r2SCAN+U predicts that Bi2MnO6Sn (R3, no. 146) has a u_rms,∥c(Bi, 298 K) of 0.082 Å, an rms displacement of Bi perpendicular to c at 298 K of 0.091 Å, a u_rms,∥c(Mn, 298 K) of 0.089 Å, an rms displacement of Mn perpendicular to c at 298 K of 0.087 Å, a u_rms,∥c(Sn, 298 K) of 0.074 Å and an rms displacement of Sn perpendicular to c at 298 K of 0.073 Å. r2SCAN+rVV10 shifted to the HSE06 gap predicts that F5Hg2Sb (P1, no. 1) has a reciprocal dispersive power of 9.4.